DFT results

## Ta2AlC (space group P63/mmc), Bi on C's site
r2SCAN results
magnetic moment of Bi: 0 μB
relaxation volume: 27.8 Å³
shortest Bi-Ta distance: 2.55 Å
shortest Bi-C distance: 3.08 Å

## excess Bi atom in non-crystalline Ti37Al27C36, relaxed from the largest voids, mean over sites
r2SCAN results
remark: a learned potential made the glass
magnetic moment of Bi (at rest): 0 μB
distance from Bi to its nearest atom (at rest): 2.73 Å